Calculated properties

With DFT-r2SCAN, we obtain for In4AlAs5 (I-4) a hole conductivity effective mass (directional harmonic mean) of 0.097 m0. Calculations on the (110) face of Ag4CuIn (P4/mmm) (t_film = 6.3 Å) with DFT-PBEsol yield a surface energy γ of 1.02 J m-2. Calculations on K2PdCdHgCl8 (Cm) with DFT-HSE06 yield a calculated band gap of 3.39 eV. Calculations on Pt4CoNi3Ga4 (P-1) with PET-OMat-S (machine-learned potential) yield a formation energy from the elements of -0.42 eV per atom.